DFT results

cubic GaAl₃P₄ (P-43m, No. 215), point defect Re_Al, ordered alloy
functional: r²SCAN
distance from the Re atom to its nearest neighbour, P (charge -1): 2.32 Å
displacement of the Re atom from the lattice site (charge -1): 0.07 Å